Computed values

the gas-phase ligand exchange RhCl(PF3)2 + Si2H6 → RhH(PF3)2 + SiH3SiH2Cl by PBE0-D3(BJ)//ωB97X-D3(BJ) (remark: not checked against measurements; the saddle lies below the separated products) -> activation enthalpy at 298 K relative to the separated reactants on the singlet surface -69.5 kJ/mol
gas-phase reaction LaMe3 + H2O → LaMe2(OH) + CH4 by ωB97M(2)//PBE0-D3(BJ) (remark: not checked against measurements; the reactants first form a complex; the barrier from the reactants' complex may be much higher) -> enthalpy of activation at 298 K (one step, relative to separated reactants) -78.1 kJ/mol
formation of RhHCl2(PF3)2 from RhCl(PF3)2 and HCl by gas-phase oxidative addition by CCSD(T)//ωB97X-D3(BJ) (remark: the same calculation in ωB97M-V missed its lab check on activation energies; its basis overbinds saddles with such heavy atoms, so the barrier is probably too low) -> activation enthalpy at 298 K relative to the separated reactants on the singlet surface -12.4 kJ/mol
gas-phase reaction Ta(nPr)Cl4 → TaHCl4 + propene by ωB97M(2)//PBE0-D3(BJ) (remark: not checked against measurements; the saddle lies below the separated products) -> ΔH‡ (298 K), one step 87.6 kJ/mol
gas-phase reaction Si(CH3)3(NHSi(CH3)3) + cyclo[NHSiH2NHSiH2] → Si(CH3)3(NHSiH2NHSiH2NHSi(CH3)3), second reactant: a molecular model of a silazane ring of two Si; surface modeled: silicon nitride by PW6B95-D3(BJ)//ωB97X-D3(BJ) (remark: not checked against measurements; a structure keeps a stray imaginary mode) -> activation enthalpy at 298 K relative to the separated reactants on the singlet surface 66.2 kJ/mol
gas-phase reaction CoCp(CO)2 + NH3 → Co(NH2)(CO)2 + CpH by PBE0-D3(BJ)//ωB97M-V (remark: not checked against measurements; the products need a change of spin; the barrier from the reactants' complex may be much higher) -> enthalpy of activation at 298 K (one step, relative to separated reactants) 176.8 kJ/mol
gas-phase reaction BiMe3 + H2O → BiMe2(OH) + CH4 by PBE0-D3(BJ) (remark: not checked against measurements; the barrier from the reactants' complex may be much higher) -> enthalpy of activation at 298 K (one step, relative to separated reactants) 143.6 kJ/mol, S(TS) − ΣS(separated reactants) at 298 K and 1 bar, one step -141 J/(mol K)
gas-phase reaction Li(Me-amd) + H2O → Li(OH) + HMe-amd, Me-amd: N,N'-dimethylacetamidinato by ωB97M(2)//PBE0-D3(BJ) (remark: not checked against measurements; the saddle lies below the separated products; the reactants first form a complex; the barrier from the reactants' complex may be much higher) -> enthalpy of activation at 298 K (one step, relative to separated reactants) -65.4 kJ/mol
gas-phase reaction PH2(tBu) + NH3 → PH2(NH2) + isobutane by ωB97M-V//PBE0-D3(BJ) (remark: not checked against measurements; the barrier from the reactants' complex may be much higher) -> enthalpy of activation at 298 K (one step, relative to separated reactants) 285.8 kJ/mol, single-step Gibbs energy of the transition state relative to separated reactants at 298 K and 1 bar 329 kJ/mol, single-step Gibbs energy of the transition state relative to separated reactants at 500 K and 1 bar 359 kJ/mol, single-step Gibbs energy of the transition state relative to separated reactants at 700 K and 1 bar 390 kJ/mol
Nb((CH3)3CN)(N(CH3)2)3 + H2O → Nb((CH3)3CNH)(N(CH3)2)3(OH) (addition, gas phase) by ωB97M-V//ωB97X-D3(BJ) (remark: not checked against measurements) -> activation enthalpy at 298 K relative to the separated reactants on the singlet surface 27.0 kJ/mol
gas-phase reaction AlEt2Cl + H2O → AlEtCl(OH) + C2H6 by ωB97M(2)//PBE0-D3(BJ) (remark: not checked against measurements; the reactants first form a complex; the barrier from the reactants' complex may be much higher) -> enthalpy of activation at 298 K (one step, relative to separated reactants) -10.1 kJ/mol
homogeneous gas reaction WO2Cl2 + H2O → WO(OH)2Cl2 (addition route) by PW6B95-D3(BJ)//ωB97X-D3(BJ) (remark: not checked against measurements) -> activation enthalpy at 298 K relative to the separated reactants on the singlet surface 47.5 kJ/mol
gas-phase reaction WBr6 + H2 → WHBr5 + HBr by ωB97M(2)//ωB97M-V (remark: not checked against measurements) -> enthalpy of activation at 298 K (one step, relative to separated reactants) 89.5 kJ/mol
gas-phase reaction ZnCl2 + HF → ZnFCl + HCl by ωB97M-V//PBE0-D3(BJ) (remark: not checked against measurements; the saddle lies below the separated products; the barrier from the reactants' complex may be much higher) -> enthalpy of activation at 298 K (one step, relative to separated reactants) 33.3 kJ/mol, single-step Gibbs energy of the transition state relative to separated reactants at 298 K and 1 bar 68 kJ/mol, single-step Gibbs energy of the transition state relative to separated reactants at 500 K and 1 bar 92 kJ/mol, single-step Gibbs energy of the transition state relative to separated reactants at 700 K and 1 bar 117 kJ/mol
gas-phase formation of MoOCl2I and SiH2ClI from MoOCl3 and SiH2I2 via ligand exchange by PBE0-D3(BJ)//ωB97X-D3(BJ) (remark: not checked against measurements) -> enthalpy of activation at 298 K (doublet pathway, from separated reactants) 12.5 kJ/mol
gas-phase reaction CH3C(O)OH + cyclo[CH2SiH2CH2SiH2] → CH3SiH2CH2SiH2OC(CH3)O, second reactant: a molecular model of a carbosilane ring of two Si; surface modeled: a low-k organosilicate by PBE0-D3(BJ)//ωB97X-D3(BJ) (remark: not checked against measurements) -> activation enthalpy at 298 K relative to the separated reactants on the singlet surface 87.0 kJ/mol
gas-phase reaction Al(N(CH3)2)2(CH3O) → AlH(N(CH3)2)(CH3O) + CH3NCH2 by rev-vdW-DF2//PBE0-D3(BJ) (remark: the same calculation in ωB97M-V missed its lab check on main-group barriers) -> enthalpy of activation at 298 K for a single step 153.8 kJ/mol
homogeneous gas reaction MoOCl4 + N2H4 → Mo(NH2NH)(OH)Cl4 (addition route) by CCSD(T)//ωB97X-D3(BJ) (remark: not checked against measurements; its basis overbinds saddles with such heavy atoms, so the barrier is probably too low) -> activation enthalpy at 298 K relative to the separated reactants on the singlet surface 35.9 kJ/mol
gas-phase reaction Rh(C5Me5)(CO)2 + NH3 → Rh(NH2)(CO)2 + C5Me5H by ωB97M(2)//PBE0-D3(BJ) (remark: not checked against measurements; the saddle lies below the separated products; the barrier from the reactants' complex may be much higher) -> enthalpy of activation at 298 K (one step, relative to separated reactants) 158.4 kJ/mol
gas-phase reaction SiCl3(NHtBu) → SiCl3(NH2) + Me2C=CH2 by ωB97M(2)//PBE0-D3(BJ) (remark: not checked against measurements) -> ΔH‡ (298 K), one step 277.2 kJ/mol
gas-phase reaction MoO2Br2 + cyclo[OSiH2OSiH2] → MoO2(OSiH2OSiH2Br)Br, second reactant: a molecular model of a siloxane ring of two Si; surface modeled: silica by PBE0-D3(BJ)//ωB97X-D3(BJ) (remark: not checked against measurements) -> activation enthalpy at 298 K relative to the separated reactants on the singlet surface -8.0 kJ/mol
gas-phase reaction Zn(OEt)2 + NH3 → Zn(NH2)(OEt) + EtOH by ωB97M-V//PBE0-D3(BJ) (remark: not checked against measurements; the saddle lies below the separated products; the reactants first form a complex; the barrier from the reactants' complex may be much higher) -> enthalpy of activation at 298 K (one step, relative to separated reactants) -5.6 kJ/mol, single-step Gibbs energy of the transition state relative to separated reactants at 298 K and 1 bar 40 kJ/mol, single-step Gibbs energy of the transition state relative to separated reactants at 500 K and 1 bar 71 kJ/mol, single-step Gibbs energy of the transition state relative to separated reactants at 700 K and 1 bar 101 kJ/mol
gas-phase reaction Si(NMe2)3(NEt2) → Si(NHEt)(NMe2)3 + C2H4 by PBE0-D3(BJ) (remark: not checked against measurements) -> ΔH‡ (298 K), one step 279.4 kJ/mol, entropy of activation at 298 K and 1 bar (one step) -10 J/(mol K)
the gas-phase reaction Si(OCH3)3(CH2CH2CH3) + Si(OH)(OSiH3)3 → Si(OCH3)2(CH2CH2CH3)(OSi(OSiH3)3) + CH3OH, second reactant: a molecular model of a lone silanol; surface modeled: silica by ωB97M-V//ωB97X-D3(BJ) (remark: not checked against measurements) -> activation enthalpy at 298 K relative to the separated reactants on the singlet surface 48.9 kJ/mol